First-principles data

- layered hexagonal ScN, -2% axial strain in the [0001] direction: WC (remark: doubtful: it includes the strain energy of another functional's geometry) strain energy 6.341 meV per atom
- Ca1 Cd1 F4 in P4/mmm, +0.8% biaxial strain parallel to (100): PET-OMAD-S+D3(BJ) (machine-learned potential) strain energy 0.738 meV per atom, direction-averaged in-plane stress σ$_{ip}$ (positive for tension) 1.125 GPa
- beta-Si3N4 in P63/m, +2.4% biaxial strain in the (0001) plane, other dimensions held: PBEsol strain energy 21.31 meV per atom, direction-averaged in-plane stress σ$_{ip}$ (positive for tension) 13.19 GPa
- C2 W1 Zr1 in P$\bar{6}$m2, +2.4% biaxial strain parallel to (0001): SevenNet-l3i5 (machine-learned potential) strain energy 20.51 meV per atom, direction-averaged in-plane stress σ$_{ip}$ (positive for tension) 10.80 GPa